Q: What does GAM give for RbBaP (P63/mmc) (remark: without LO-TO splitting)?
A: The highest optical phonon frequency at Γ is 158 cm^-1.